| Crystal | Theory | Remark | Result |
|---|---|---|---|
| Ga0.9Al0.1O1.5/GaN interface | r2SCAN with hybrid band edges | a learned potential made the glass; this method failed a lab check: barrier for electrons | conduction-band offset ΔE_c (Ga0.9Al0.1O1.5 relative to GaN) 0.705 eV |
| orthorhombic LaScO3(001) on top of cubic BaSnO3(110) | r2SCAN+rVV10 with dielectric-dependent hybrid r2SCAN band edges | this method missed its lab check | valence-band edge of LaScO3 above that of BaSnO3 0.57 eV |